First-principles data

Formula & System & Method & Remark & Segregation energy E_seg (zero: solute substituting in bulk NiSi2, negative: bound) [eV] \\
\hline
P_Si substitutional defect at the Σ5 (210)[001] symmetric tilt GB in NiSi2 (fluorite) & substitutional at a Si site 0.9 Å from the GB plane, one solute per 1.30 nm² & r²SCAN & not checked against measurements & -0.57 \\